Simulation summary

| Formula | Symmetry | System | Method | Remark | b(⁹¹Zr) (axial hf coupling, A∥ = a + 2b) [MHz] |
|---|---|---|---|---|---|
| ordered Hf₀.₅Zr₀.₅O₂ | Pc | C replacing O paired with Y replacing Zr, polar orthorhombic phase, Hf and Zr in alternate (001) planes, charge 0, spin 1/2, on the O site with 2 Hf and 1 Zr at a mean 2.11 Å, about C1 symmetry, nucleus: Zr with 7 O at 2.00 to 2.27 Å and 1 C at 2.73 Å, 2.73 Å from the atom with the most spin | PBEsol on HSE06 geometries | this charge is never the stable one; the isotropic part lacks core polarization | -1.03 |
| monoclinic ZrO2 | P21/c | Ga on Zr's site next to a vacancy of O, charge +2, spin 1/2, on the O site with 3 Zr at a mean 2.09 Å, about C1 symmetry, nucleus: Zr with 7 O at 2.03 to 2.68 Å, 2.68 Å from the atom with the most spin | HSE06 | the isotropic part lacks core polarization | 0.19 |